Simulation summary

compound & space group & system & theory & remark & result \\
\hline
MnP-type NiGe & - & (100)-oriented surface, d$_{slab}$ = 10.6 Å & PBE & - & near-Fermi-level density of states (DOS, window half-width ≈ 0.2 eV) 0.452 states/eV per atom \\
HfGeO$_4$ & C2/c & neutral $\mathrm{Va_{Hf}}$, supercell size: 24 atoms & r2SCAN & - & mean outward NN displacement Δr around the defect 0.318 Å; largest displacement magnitude among host-lattice atoms 0.751 Å \\
CuCrS$_2$ & R3m & (11$\bar{2}$0)-oriented surface, d$_{slab}$ = 5.2 Å & LDA & doubtful: it includes the strain energy of another functional's geometry & E$_{surf}$ 0.92 J/m2 \\
PbTe & P6$_3$/mmc & (010)-oriented surface, d$_{slab}$ = 11.6 Å & r2SCAN & - & E$_{surf}$ 0.31 J/m2 \\
In5N4As & Imm2 & (100) surface, 7.3 Å film & PBE & - & electron affinity (EA) 4.51 eV \\
ZrTi$_3$O$_8$ & Cmmm & - & PBE & - & calculated direct band gap 2.175 eV \\
ferroelectric orthorhombic HfO$_2$ & - & (100)-oriented surface, d$_{slab}$ = 10.4 Å & HSE06@PBE & - & ionisation energy 8.43 eV \\
W2Se3Te & P21/m & - & LDA & - & m$_h$* (harmonic average over directions) 0.843 m0 \\
ZrSiSe & P4/nmm & (100)-oriented surface, d$_{slab}$ = 9.0 Å & SCAN & doubtful: it includes the strain energy of another functional's geometry & E$_{surf}$ 1.71 J/m2 \\
ZrPtGe & F$\bar{4}$3m & (110)-oriented surface, d$_{slab}$ = 10.8 Å & PBEsol & - & electron affinity (EA) 3.92 eV \\
SrEuSi$_3$Ge & Imm2 & - & r2SCAN & doubtful: it includes the strain energy of another functional's geometry & ΔH$_f$ -0.49 eV atom⁻¹ \\
AgSbBr$_4$ & P2/m & nanosheet, N = 3 layers & PBE+D3(BJ) & - & ⟨d$_{NN}$⟩ 2.814 Å; geometric thickness (center to center of the outermost atoms) 16.01 Å; average layer spacing d$_{avg}$ 6.259 Å \\
Sn$_2$GeSeTe$_2$ & P3m1 & - & HSEsol & - & calculated VBM–CBM gap 0.54 eV \\
Zn2STe & R3m & (11-20) surface, 8.1 Å film & PBE & - & calculated direct band gap 2.204 eV \\
InGaS$_2$ & Pmn2$_1$ & neutral $\mathrm{Va_{In}}$, 32-atom supercell, elemental reference states & PBEsol & - & energy of formation 3.19 eV \\
Al$_6$NP$_2$As$_3$ & Cm & - & PET-MAD-S 1.6 (machine-learned potential) & - & volume per atom 19.6 A^3/atom \\
Si3N4 & - & (0001) film, about 7 Å thick & PW91 & - & calculated VBM–CBM gap 1.87 eV \\
Pb$_3$S$_2$Se & Immm & (010)-oriented surface, d$_{slab}$ = 12.0 Å & LDA & - & ionisation energy 4.65 eV \\
Ga2BiSbTe6 & - & sheet & MACE-MPA-0+D3(BJ) (machine-learned potential) & doubtful: the cell and its end members may not have kept one structure & mixing energy relative to isostructural Bi$_3$SbTe$_6$ and Ga$_3$SbTe$_6$ sheets 36.23 meV per atom \\
HfZr$_2$Se$_6$ & R$\bar{3}$ & nanosheet, N = 3 layers & PBE+D3(BJ) & doubtful: the gap is so narrow that the bands may be inverted & average electron effective mass 0.34 m0 \\
HfBr$_4$ & P2/c & - & rev-vdW-DF2 & doubtful & m$_h$* (harmonic average over directions) 1.117 m0 \\
PbSiC$_2$ & P$\bar{4}$m2 & $\mathrm{Ge_{Si}}$, 1/8 substitution & PBE & - & substitution energy 1.05 eV \\
Nb$_2$O$_5$ & Pmmn & (010)-oriented surface, d$_{slab}$ = 19.3 Å & PBEsol & - & ⟨d$_{NN}$⟩ 1.863 Å; vertical distance between the film's topmost and bottommost nuclei 17.42 Å; shortest interatomic contact 1.788 Å \\
Heusler LiAg$_2$In & Fm$\bar{3}$m & neutral $\mathrm{Va_{Li}}$, supercell size: 32 atoms & PBEsol & doubtful & near-Fermi-level density of states (DOS, window half-width ≈ 0.4 eV) 0.302 states/eV per atom \\